bare Si(001)-2×1 surface, neutral Ge atom on Si's site, A = 2.36 nm² per surface cell by rev-vdW-DF2//r²SCAN+rVV10 (remark: r2SCAN+rVV10 missed its lab check) => energy of the atom in the outermost layer relative to the ninth layer -0.41 eV, layer-9-to-layer-2 segregation energy, negative values favour segregation -0.05 eV, ΔE(9→3) between dimer rows, negative when favorable -0.05 eV, segregation energy from the ninth to the third atomic layer (under a dimer row), negative if favourable 0.02 eV, energy change on moving the atom from the ninth to the fourth layer, between dimer rows -0.04 eV, energy change on moving the atom from the ninth to the fourth layer, beneath a dimer row 0.02 eV
Ba-substituted perovskite SrZrO3 (4 Ba on Sr sites per 8 formula units), stress-free Pmm2 phase, one quasi-random configuration, a ≤ b ≤ c in the pseudocubic frame by DFT (LDA) (remark: not checked against measurements; its symmetry isn't settled) => lattice parameter along the a axis 4.090 Å, length of lattice vector b 4.096 Å, unit cell parameter c 4.124 Å, cell volume per formula unit 69.08 Å3, ⟨B–X–B⟩ angle (B = octahedral cation, X = bridging anion) 161.3 degrees
the aqueous cleavage of the B-O bond of [B(OH)F2-OSiH3]⁻ (a cluster model of borosilicate glass) by water, 3 further explicit waters, in pure water, dissociative path by DLPNO-CCSD(T)/CBS//B3LYP-D4 plus ωB97M-V/SMD solvation (remark: this method missed its lab check) => Gibbs free energy of association of the separated reactants into the reactant complex at 25 °C 17.3 kJ/mol, Gibbs free energy of the intermediate (bond cleaved, nothing in its place) relative to the separated reactants at 25 °C 89.6 kJ/mol, relative Gibbs energy of the post-reaction complex (25 °C, separated reactants as zero) 26.5 kJ/mol
bare (100) face of TiN, RuO4 adsorbed on a full inhibitor layer of pivalic acid (bound by tBuCOOH → C5H9O2* + ½ H2; 3.9 per nm²), less one molecule per cell,, A = 1.78 nm² per cell by transition-state theory on rev-vdW-DF2//r²SCAN+rVV10 (remark: not checked against measurements; its electronic state is in doubt; with estimated vibrations) => molecular desorption activation energy from the local Arrhenius slope at 250 °C 3.53 eV, log10 of the rate coefficient for molecular desorption in s⁻¹ at 150 °C -24.2, log10 of the rate coefficient for molecular desorption in s⁻¹ at 250 °C -16.2, log10 of the rate coefficient for molecular desorption in s⁻¹ at 350 °C -10.8
YAl3N4 (space group Cm), Mo on Al's site, an ordered alloy, on the 2a site with 4 N neighbours at a mean 1.95 Å by G0W0@r²SCAN + r²SCAN relaxation energies (remark: less sure for a partly filled d or f shell; an unsure finite-size correction; the host's gap may be too narrow; not converged with the cell's size; not checked against measurements) => ε(2+/3+) − Ev 1.30 eV
isolated neutral Sb–Ta atom pair, lowest state identified, atoms colliding head-on, vs. initial relative kinetic energy by scalar-relativistic LDA (remark: not checked against measurements) => internuclear separation at closest approach for E = 300 eV 0.985 Å, internuclear separation at closest approach for E = 1000 eV 0.739 Å, internuclear separation at closest approach for E = 3000 eV 0.545 Å
HfZrO4 (space group Pc), interstitial H, net spin 1 μB at charge 0 and 0 μB at charge -1 by DD-r²SCAN (remark: one charge is never the lowest (negative U); a lower electronic state was found; such values missed their lab check) => structural relaxation energy of the q = 0 state from the atomic positions of the q = -1 state 2.08 eV, structural relaxation energy of the q = -1 state from the atomic positions of the q = 0 state 3.41 eV
gaseous Mo(CO)(NH3), name: ammine(carbonyl)molybdenum by ωB97M-V//ωB97X-D3(BJ) (remark: spin-contaminated) => energy of the optimised anion relative to the vertically formed anion -0.01 eV
Ni (space group Fm-3m), Zr on Ni's site by DFT-PBEsol (remark: the same calculation in RPBE missed its lab check) => triply degenerate eigenvalue of the elastic dipole tensor (> 0 for dilatation of the crystal) 13.2 eV
non-crystalline Al2O3 carrying 7.2 fluorine atoms per nm² of surface, surface F atom (bonded to Al; accepting an H bond from S; 0.3 Å above the adsorbate-free surface's top heavy atom) beside intact adsorbed H2S, areal coverage of 0.90 per square nanometer by r²SCAN on r²SCAN+rVV10 geometries (remark: one small patch, and a learned potential made the glass; the surface is metastable, as it has a lower form; a bond of the surface opens) => ground-state q_Bader(F) -0.85 e, Bader charge of F with the core hole (hole charge included) -0.01 e
amorphous SiO2 sandwiched between TaN(001) electrodes with 4.0 additional O atoms/nm², O atom (bonded to 1 Si at 1.61 Å and 1 Ta at 2.02 Å with an angle of 132°; 2.1 Å into the amorphous SiO2 from the electrode's outer plane) in a stack by r²SCAN ΔSCF (remark: atoms' shifts narrowly missed their lab check; one small model of the interface; the oxide's binding energies are probably too high) => O 1s binding energy relative to the Fermi level, calibrated to one measured line 530.94 eV
gas-phase reaction Mg(dmae)2 → Mg(dmae) + dmae, dmae: 2-dimethylaminoethoxo by CCSD(T)//PBE0-D3(BJ) (remark: not checked against measurements) => bond dissociation enthalpy (BDE) at 298 K 504.2 kJ/mol